| formula | space group | case | theory | remark | result |
|---|---|---|---|---|---|
| CsGeBrI2 | Cm | - | DFT-r2SCAN | - | m_h* (harmonic average over directions) 0.104 m_e |
| SnSi2O6 | C222 | - | DFT-PBEsol | - | m_h* (harmonic average over directions) 1.962 m_e |
| La2ZnSiO6 | P4/mmm | - | DFT-PBEsol | doubtful | m_h* (harmonic average over directions) 0.657 m_e |
| Ge3TiO8 | Cmmm | - | DFT-PBE | - | m_h* (harmonic average over directions) 1.224 m_e |
| GaAl2PAs2 | Cm | (001)-plane biaxial strain: -2.25%, cell clamped out of plane | DFT-PBE | - | m_h* (harmonic average over directions) 0.237 m_e; elastic strain energy 12.90 meV/atom; average in-plane stress (σ_xx + σ_yy)/2 (tensile > 0) -4.176 GPa |
| GaAlN2 | P3m1 | +4.5% isotropic strain within the (0001) plane | DFT-PBEsol | - | m_h* (harmonic average over directions) 0.531 m_e; elastic strain energy 54.80 meV/atom; average in-plane stress (σ_xx + σ_yy)/2 (tensile > 0) 16.67 GPa |
| Cu2PbSiSe4 | I-4 | - | DFT-PBE | - | m_h* (harmonic average over directions) 0.577 m_e |
| InGaAlP3 | P3m1 | - | PBE+D3(BJ) | - | m_h* (harmonic average over directions) 0.280 m_e |
| Cs2LiLaF6 | Fm-3m | - | BLYP | doubtful | m_h* (harmonic average over directions) 4.591 m_e |
| BN | P-6m2 | +3% biaxial strain in the (0001) plane | r2SCAN+rVV10 | doubtful | m_h* (harmonic average over directions) 0.997 m_e |
| GaAl2BAs4 | Pm | - | DFT-r2SCAN | - | m_h* (harmonic average over directions) 0.235 m_e |
| CsAu3S2 | P-3m1 | - | WC | - | m_h* (harmonic average over directions) 0.552 m_e |
| willemite-II Si3N4 | - | at 15 GPa | rSCAN | doubtful | m_h* (harmonic average over directions) 1.310 m_e |
| Lu2NAs | P3m1 | - | DFT-PBE | doubtful | m_h* (harmonic average over directions) 1.284 m_e |
| SrPbZrTiO6 | Pmm2 | +1.5% strain applied along the [001] axis | SCAN | - | m_h* (harmonic average over directions) 0.577 m_e |
| Ge9Si | Imm2 | - | PBE+rVV10L | doubtful: the gap is so narrow that the bands may be inverted | m_h* (harmonic average over directions) 0.038 m_e |